First-principles data

HSE06 hybrid DFT predicts that ordered CuGaSe₁.₅Te₀.₅ [C2, #5] has a formation enthalpy of -0.57 eV/atom.
r2SCAN meta-GGA predicts that δ-AuSn ((0001) biaxial strain, ε = +1.2%) has a lowest optical-branch frequency at the BZ center (negative for an imaginary mode) of 43.17 cm⁻¹.
r²SCAN+D3(BJ) predicts that YGaSe3 [R3m] has an average volume per atom of 26.3 Å³/atom.
HSE06 hybrid DFT predicts that ordered Hf₀.₅Zr₀.₅Se₁.₅Te₀.₅ [P3m1, #156] (remark: doubtful: it includes the strain energy of another functional's geometry) has a formation enthalpy of -1.41 eV/atom.
RS-DDH predicts that SrGa₂O₄ [Pnma, #62] (same cell size and shape as SrAl₂O₄) has a calculated smallest valence-to-conduction band gap at the same k-point of 6.400 eV.
DFT (PBEsol) predicts that KB₃S₅ [P1, #1] (-1.2% uniaxial strain parallel to [010]) has an average volume per atom of 20.3 Å³/atom.
r2SCAN meta-GGA gives RbK₂P [Fm3̄m, #225] an average volume per atom of 31.9 Å³/atom.
DFT (PBEsol) predicts that PbHg₃ZnS₅ [R3m, #160] has a CBM effective mass of 0.08 m0.
DFT (PBEsol) gives InGa2N2As [P3m1] (+2.4% biaxial strain in the (10-10) plane) an average volume per atom of 16.6 Å³/atom.
r²SCAN+D3(BJ) gives BiInSb₂S₆ [Cm, #8] (8 GPa) a length of lattice vector a of 17.14 Å, a unit-cell parameter b of 3.780 Å, a lattice parameter c of 6.606 Å, a mass per unit volume of 5.940 g cm⁻³, a mean nearest-neighbour distance of 2.583 Å and a shortest S nearest-neighbour distance of 2.497 Å.
HSE06+BSE predicts that inverse spinel Mg₂SnO₄ [Imma, #74] has a n(589 nm) with excitonic effects of 1.878.
HSE06 hybrid DFT gives YPt₃P [I4mm, #107] an average volume per atom of 17.2 Å³/atom.
DFT-LDA gives ordered Cd₀.₂₅Hg₀.₇₅HBr [P1, #1] (remark: doubtful) a hole conductivity effective mass (directional harmonic mean) of 4.415 m0.
optB88-vdW gives TaNiCo₂Cu₂ [Imm2, #44] an average volume per atom of 12.2 Å³/atom.
WC predicts that PdTe₂ [P3̄m1, #164] (ε = +2% along [112̄0], all other strain components zero) has a D(E) averaged from about 0.2 eV below to about 0.2 eV above EF of 0.487 states/eV per atom and an average Fermi velocity of 6.217 10⁵ m/s.
DD-RSH-CAM predicts that Ag3AsS4 [Pmn21] has a calculated electronic band gap of 2.02 eV.
MS1 gives NiPtGe [F4̄3m, #216] (same cell size and shape as PdPtGe) a calculated electronic band gap of 0.00 eV.
MACE-MPA-0 (machine-learned potential) gives BiAlO₂S [P4mm, #99] an average volume per atom of 15.4 Å³/atom.
DFT (PBEsol) predicts that Ba₃SeTe₂ [Immm, #71] (remark: without LO-TO splitting) has a highest phonon wavenumber at q = 0 (without LO–TO splitting) of 114 cm⁻¹.
SevenNet-0 (machine-learned potential) gives Hg₃Pb₂Se₅ [R3m, #160] (remark: without LO-TO splitting) a highest phonon wavenumber at q = 0 (without LO–TO splitting) of 156 cm⁻¹.
DFT (PBEsol) gives Ca4S3Se [P4/mmm] a lowest optical-branch frequency at the BZ center (negative for an imaginary mode) of 73.25 cm⁻¹, a direction-averaged lattice contribution to the thermal conductivity at 300 K of 12.98 W m-1 K-1, a phonon thermal conductivity κph in the plane normal to c at 300 K of 15.21 W m-1 K-1, a c-axis phonon thermal conductivity κph at T = 300 K of 8.502 W m-1 K-1 and an isotopically pure lattice thermal conductivity κ_pure at 300 K, averaged over x, y and z of 13.64 W m-1 K-1.
HSEsol predicts that Hf2V3Co [R-3m] has a bulk elastic modulus of 192 GPa.
HSEsol predicts that Sc3Cu2 [I4/mmm] (at 4 GPa) has an average volume per atom of 17.8 Å³/atom.
MS2 gives BaMgAsBr [P4/nmm, #129] ((110) biaxial strain, ε = -2%) a calculated electronic band gap of 1.38 eV.
WC predicts that Ruddlesden-Popper Ba2SnO4 [I4/mmm] has a calculated smallest valence-to-conduction band gap at the same k-point of 3.095 eV.
PBE0 gives Ag₂YGaSe₄ [I4̄, #82] (remark: without LO-TO splitting) a highest phonon wavenumber at q = 0 (without LO–TO splitting) of 237 cm⁻¹.
HSE12 predicts that CoSi₂ [I4/mcm, #140] (same cell size and shape as CoGe₂) has a D(E) averaged from about 0.4 eV below to about 0.4 eV above EF of 0.236 states/eV per atom and a maximum zone-centre vibrational frequency of the computational cell of 347.7 cm⁻¹.
SCAN gives TaWSe₂Te₂ [P3m1, #156] (remark: doubtful: it includes the strain energy of another functional's geometry) a formation enthalpy of -0.38 eV/atom.
r2SCAN meta-GGA predicts that Cu2CdSiSeTe3 [Cm] has an average volume per atom of 26.5 Å³/atom.
HSE06 hybrid DFT gives BaAg₂O₂ [I4₁/amd, #141] a lowest optical-branch frequency at the BZ center (negative for an imaginary mode) of -31.17 cm⁻¹.
HSE06 hybrid DFT predicts that ordered BeCd₀.₅Zn₀.₅SeS [C2, #5] has a formation enthalpy of -0.88 eV/atom.
r2SCAN meta-GGA gives CuNbO₃ [C2/m, #12] (+2% equibiaxial strain in (001), other strain components zero) (remark: without LO-TO splitting) a highest phonon wavenumber at q = 0 (without LO–TO splitting) of 884 cm⁻¹.